* ordered In2Sn0.25Si1.75O7 (Cm): B3LYP cell volume per atom 12.6 Å3/atom
* BiGaO3 (R3m): DFT-r2SCAN formation enthalpy -1.62 eV atom⁻¹
* SrCu9Si2(110) surface (I41/amd): DFT-r2SCAN WF 3.56 eV
* CaNb2O4(010) surface (Pbcm): DFT-r2SCAN electron affinity χ from a semilocal functional 0.44 eV, ionisation potential from a semi-local functional 1.96 eV
* CaVSi2O6 (C2/c): r2SCANh calculated minimum direct band gap 3.09 eV, calculated density 3.60 g/cc, E_compound − E_competing phases -7 meV per atom
* AgZn2AlSe4 (I-42m), (101) surface, slab: large: the study of adsorption in HSE06 (starting from r2SCAN's structures) adsorption energy E_ads of CO calculated with the HSE06 hybrid functional -0.38 eV
* cubic double perovskite Ba2ScTaO6: r2SCAN+rVV10, without spin-orbit coupling, over all directions me* 0.65 m₀
* Ag8Cd3HfGe4Te12Se4 (Cm), (001) surface: r2SCAN+rVV10 γ_surf 0.32 J/m²
* YTaGe(001) surface (P4/nmm): DFT-r2SCAN WF 2.28 eV
* TaGe(011) surface (Immm): DFT-r2SCAN γ_surf 1.58 J/m²
* Ge5Te6 (P-31c): DFT-r2SCAN cell volume per atom 31.3 Å3/atom
* Sb2Se2S (R-3m), point defect Sb_Se: the study of a defect (r2SCAN+rVV10, against HSE06's band edges) defect formation energy (DFE) with EF at the center of the band gap, under defect-favoring growth conditions 0.38 eV
* Y2Zr2O7 (Fd-3m): DFT-r2SCAN compression modulus 177 GPa
* CuAl31O48 (R3): DFT-r2SCAN cell volume per atom 8.5 Å3/atom
* Ti3IrN(130) surface (Cmcm): DFT-PBEsol WF 4.23 eV
* carbon dioxide(211) surface (Pa-3): r2SCAN+rVV10 γ_surf 0.15 J/m²
* MnPt2Cu5 (Pbam): DFT-r2SCAN calculated density 12.31 g/cc, E_compound − E_competing phases 22 meV per atom, cohesive energy (E_coh) 4.51 eV atom⁻¹, N(EF) 0.27 per eV per atom
* SrMg2Sb2 (P-3m1): r2SCAN+rVV10 formation enthalpy -0.93 eV atom⁻¹
* Sc2Ir5GeB2(201) surface (P4/mbm): DFT-r2SCAN WF 4.49 eV
* BaPd2Zn3 (Cmcm): DFT-r2SCAN compression modulus 76 GPa
* Zr3WN6 (Iba2): DFT-HSE06 calculated minimum direct band gap 2.38 eV, calculated band gap with SOC 2.35 eV
* RuBe3(112) surface (I4/mmm): DFT-r2SCAN γ_surf 2.32 J/m²
* MgRu2P (Cmcm): DFT-r2SCAN net magnetic moment μ 0.00 μB/atom
* Rh2As (Pnma), (210) surface: RPBE adsorption energy of atomic hydrogen at the GGA-RPBE level -0.55 eV, RPBE Ead(CO) -1.788 eV, RPBE adsorption energy of H relative to that of CO 1.24 eV
* Zr2FeGa8(101) surface (P4/mmm): DFT-r2SCAN γ_surf 1.18 J/m²
* Pd5Cu3 (Cmmm): r2SCAN+rVV10 cell volume per atom 13.5 Å3/atom
* Sc3AlSi2 (Immm): DFT-r2SCAN net magnetic moment μ 0.00 μB/atom
* GdB2O4F(101) surface (P21/c): DFT-r2SCAN γ_surf 0.90 J/m²
* Be15GaSn16P32 (P-4): DFT-r2SCAN net magnetic moment μ 0.00 μB/atom
* Ag16Hg8Ge7RuS32 (P1): DFT-HSE06 calculated band gap Eg 1.34 eV
* AlSnO(BO3) (Pnma): DFT-HSE06 HSE06 minimum same-k energy spacing from the lowest conduction band to the next near the conduction band minimum (up to 5 eV) 0.00 eV
* NaAu4Cd2(112) surface (I4/mmm): DFT-r2SCAN WF 4.23 eV